Computed values

NiAl (space group Pm-3m) (in compression along [111], other stresses relaxed) was studied in r²SCAN (remark: not checked against measurements; approximate; only a few wavevectors were tested), where its critical true stress σ<sub>c</sub> (phonon instability occurs first) equals 64.7 GPa and its compressive engineering strain at first instability equals 11.6 %.
Within r²SCAN, cubic TiN (space group #225) (in tension along [210], other stresses relaxed) (remark: not checked against measurements; approximate; only a few wavevectors were tested) is found to have a critical true stress σ<sub>c</sub> (phonon instability occurs first) of 34.1 GPa and a tensile engineering strain at first instability of 10.7 %.
Within r²SCAN, InP (space group F-43m) (in shear on (111) along [-1-12], other stresses relaxed) (remark: not checked against measurements; approximate; only a few wavevectors were tested) is found to have a Cauchy stress at the first lattice instability (elastic type) of 8.66 GPa and a γ<sub>eng</sub> at first instability of 28.8 %.
Within r²SCAN, cubic MgO (space group #225) (in shear on (111) along [11-2], other stresses relaxed) (remark: not checked against measurements; approximate; only a few wavevectors were tested) is found to have a critical true stress σ<sub>c</sub> (phonon instability occurs first) of 23.1 GPa and a γ<sub>eng</sub> at first instability of 20.5 %.
cubic Al (space group #225) (in shear on (001) along [100], other stresses relaxed) was studied in r²SCAN (remark: not checked against measurements; approximate; only a few wavevectors were tested), where its Cauchy stress at the first lattice instability (elastic type) equals 5.88 GPa and its γ<sub>eng</sub> at first instability equals 17.0 %.